* BaSrAgAu in No. 216: r2SCAN unscreened Drude plasma frequency ħω_p 4.45 eV, energy of the lowest plasmon mode 6.42 eV, localised surface plasmon Q factor (−ε$_1$/ε$_2$) for 633 nm light 0.08, percentage of solar radiation absorbed by an opaque slab 45 %, visible light transmittance of a 10 nm film 50 %, ⟨ε$_2$^inter⟩ (800–2500 nm) 16